Simulation summary

[DFT (PBE)] ZrMnSi2 [Immm]: formation energy = -0.70 eV/atom
[HSE06@PBE] GeSi2 [I-4m2, #119]: calculated band gap Eg = 1.10 eV
[DFT (PBEsol)] Al9Pt2 [P21/c, #14], biaxial ε∥ = +2.25%, (001) plane: distance from aluminum to the furthest atom in its first coordination sphere = 3.154 Å, out-of-plane strain ε⊥ for the (001) orientation = -1.930 %
[rSCAN] Heusler Co2MnGa [Fm-3m]: net magnetization = 1.11 μB per atom; vs observed: saturation moment per atom 1.01 μB (cubic Heusler)